C2 adsorbed on Si-terminated CoSi2(111) precovered with 8.1 O per nm², 1.12 nm² cell / rev-vdW-DF2 (remark: the surface itself rearranges; the layer rearranges into a lower form than its reference; an adsorbed state may be short-lived; the layer has a lower arrangement that the search missed; the search may have missed a lower arrangement of the layer; may include a further rebuilding of the surface) / shortest C–Si bond length between adsorbate and surface: 1.82 Å / shortest C–Co bond length between adsorbate and surface: 2.14 Å / intra-adsorbate C–C bond length: 1.27 Å